Computed values

DFT-PBE gives monoclinic MgZnW₂O₈ (space group P2) a unit cell dimension a of 4.739 Å, a cell parameter along the b axis of 5.782 Å, a c lattice constant of 4.975 Å, a calculated density of 7.130 g cm⁻³, an average distance from each atom to its closest neighbor of 1.891 Å and a ∠(a, c) of the conventional cell of 90.63 °.

PBE+D3(BJ) predicts that W2S3Te (space group Pmc21) (-2.4% uniaxial strain along [100]) has a volume of 18.9 Å³ per atom.

DFT-PBEsol predicts that rhombohedral NaMoSO (space group R3m) (under biaxial strain of +1% in the (0001) plane) has a volume of 13.5 Å³ per atom.

HSE06@PBE predicts that AlB3N4 (space group Pmm2) (at 4 GPa) has a calculated minimum direct band gap of 3.906 eV.

DFT-PBE predicts that tetragonal Ti₅C₂N₃ (space group I4/mmm) (+1.5% [001] uniaxial strain) has a unit cell dimension a of 3.019 Å, a c lattice constant of 21.74 Å, a calculated density of 5.119 g cm⁻³, an average distance from each atom to its closest neighbor of 2.135 Å, a d_min(C–first shell) of 2.134 Å and a longest C bond length in the first coordination shell of 2.180 Å.

PW91 gives NbAs (space group P63/mmc) (remark: doubtful: it includes the strain energy of another functional's geometry) a total energy with respect to the I41md structure of 56.62 meV atom⁻¹.

DFT-PBE gives orthorhombic SrPbSn₂O₆ (space group Pmm2) a calculated density of 7.438 g cm⁻³, an average distance from each atom to its closest neighbor of 2.171 Å, a unit cell dimension a of 4.114 Å, a cell parameter along the b axis of 8.242 Å, a c lattice constant of 4.136 Å and a mean Sr-site bond distance (CN = 12) of 2.893 Å.

DFT-PBEsol predicts that trigonal Hf₃AuZn₂ (space group P-3m1) has a volume of 17.9 Å³ per atom.